DFT results

rhombohedral AgYIn₂I₆ (silver yttrium indium iodide) (space group R3, No. 146)
functional: r2SCAN-L
theoretical smallest direct gap: 2.074 eV

C7H9NO2S (space group P1)
functional: HISS
theoretical smallest direct gap: 5.495 eV
hole effective mass (harmonic mean over directions): 2.495 m₀

PbBi2HfO6 (space group R3)
functional: r2SCANh
theoretical smallest direct gap: 3.464 eV

orthorhombic ordered Cd₀.₂₅Hg₀.₇₅Te (space group Pmn2₁, No. 31), (001) plane strained biaxially by -2.25%, remaining dimensions unchanged
functional: M06-SX
theoretical smallest direct gap: 0.563 eV

Ba6MoWO12 (space group R-3), -2% biaxial strain in the (10-10) plane
functional: TPSS
theoretical smallest direct gap: 2.825 eV

monoclinic PbCd₂ZnSe₄ (lead cadmium zinc selenide) (space group Cm, No. 8), biaxially strained by -0.8% in the (010) plane
functional: B3LYP
theoretical smallest direct gap: 2.242 eV

rhombohedral ordered Ga₂Si₁.₅Ge₀.₅O₇ (space group R3̄m, No. 166)
functional: GW (G0W0 from PBE)
theoretical smallest direct gap: 4.175 eV
median energy of optical excitations: 12.36 eV

wurtzite ZnSe, [11̄00] axis strained uniaxially by -1.5%
functional: evGW0@r2SCAN
theoretical smallest direct gap: 2.703 eV
observed: unstrained ZnSe (wurtzite, P63mc): band gap 2.8 eV